## BiInSc₄N₂(11-20) surface in P-6m2, thickness t = 8.2 Å
GGA-PBEsol results
DOS near EF (about ±0.2 eV): 0.660 states/eV per atom

## Rh₄IrNb₅(101) surface in P4/mmm, thickness t = 5.6 Å
LDA results
DOS near EF (about ±0.2 eV): 1.081 states/eV per atom

## Os₂Gd(10-10) surface in P6₃/mmc, thickness t = 13.7 Å
GGA-PBEsol results
DOS near EF (about ±0.2 eV): 1.154 states/eV per atom
spin polarisation near the Fermi level: 3.00 %
largest local magnetic moment (spin contribution): 7.040 μB

## NiPt₃(110) surface in Pmmm, thickness t = 6.6 Å
r²SCAN+rVV10 results
DOS near EF (about ±0.2 eV): 1.072 states/eV per atom
spin polarisation near the Fermi level: -54.53 %
largest local magnetic moment (spin contribution): 1.226 μB

## BaScAu in P4/nmm, (100) surface, 14.5 Å film
r²SCAN+D3(BJ)-ATM results
DOS near EF (about ±0.2 eV): 1.345 states/eV per atom

## Co5Pd3 in P3m1, (11-20) surface, 6.5 Å film
HISS results
remark: doubtful: the run may have ended in a false, metastable or unconverged electronic or spin state
DOS near EF (about ±0.2 eV): 0.197 states/eV per atom
spin polarisation near the Fermi level: 15.08 %
largest local magnetic moment (spin contribution): 2.318 μB

## Hf3Mn2Pd in P4/mmm, (110) surface, 9.0 Å film
HSEsol results
DOS near EF (about ±0.2 eV): 0.456 states/eV per atom
spin polarisation near the Fermi level: 4.90 %

## RuB, (10-10) film, about 12 Å thick, with C for the outermost B
GGA-PBEsol results
DOS near EF (about ±0.2 eV): 0.350 states/eV per atom

## Cr₇V(100) surface in I4/mmm, thickness t = 8.0 Å
r²SCAN+rVV10 results
DOS near EF (about ±0.2 eV): 0.863 states/eV per atom

## AuMoV₂ in P4/nmm
BEEF-vdW results
DOS near EF (about ±0.2 eV): 0.839 states/eV per atom

## Nb2IrS6 in C2/m, sheet, 2 layers
rMS-RPBEl results
DOS near EF (about ±0.2 eV): 0.152 states/eV per atom

## BaNiCu2 in R-3m
GGA-PBEsol results
DOS near EF (about ±0.2 eV): 0.565 states/eV per atom
⟨vF⟩: 4.552 10⁵ m/s
G_VRH: 24.30 GPa
Young's modulus (Voigt–Reuss–Hill average): 64.82 GPa
elastic constant C11: 151.7 GPa
elastic constant C12: 57.70 GPa

## ZnZrHfMg(110) surface in P4mm, thickness t = 10.9 Å
GGA-PBEsol results
DOS near EF (about ±0.2 eV): 0.970 states/eV per atom

## RhFe₅(100) surface in C2/m, thickness t = 4.3 Å
GGA-PBEsol results
DOS near EF (about ±0.2 eV): 1.351 states/eV per atom
spin polarisation near the Fermi level: -66.10 %
largest local magnetic moment (spin contribution): 2.990 μB

## AlPd₂Ba in Pmmn
v2-sregTM results
DOS near EF (about ±0.2 eV): 0.382 states/eV per atom

## La2RhAs2 in P63/mmc, (11-20) surface, 8.5 Å film
GGA-PBEsol results
DOS near EF (about ±0.2 eV): 0.730 states/eV per atom

## Al₂CuPd₆(100) surface in Fmmm, thickness t = 4.0 Å
HSE12s results
remark: doubtful
DOS near EF (about ±0.2 eV): 0.389 states/eV per atom

## Mo₄V₃ in I4/mmm
r²SCAN results
DOS near EF (about ±0.2 eV): 0.566 states/eV per atom

## L12-ordered Cu₃Ag(111) surface, thickness t = 8.6 Å
rev-vdW-DF2 results
DOS near EF (about ±0.2 eV): 0.263 states/eV per atom

## niobium(IV) telluride in P-6m2, atomically thin sheet, 2-layer
HSEsol results
DOS near EF (about ±0.2 eV): 0.794 states/eV per atom

## L12 Cu₃Pd
optB86b-vdW results
DOS near EF (about ±0.2 eV): 0.384 states/eV per atom
⟨vF⟩: 6.897 10⁵ m/s

## ScTi2Zn6 in P6/mmm, (10-10) surface, 19.1 Å film
HSE results
DOS near EF (about ±0.2 eV): 0.629 states/eV per atom

## CuRh₃(100) surface in I4/mmm, thickness t = 3.7 Å
HSE results
DOS near EF (about ±0.2 eV): 0.959 states/eV per atom

## TaTi2C3 in P-3m1
optB88-vdW results
DOS near EF (about ±0.2 eV): 0.260 states/eV per atom